DFT results

According to DFT-r2SCAN, Cs2RbVF7 (space group P4/mbm) has a maximum spin magnetic moment on a single atom of 0.960 Bohr magnetons.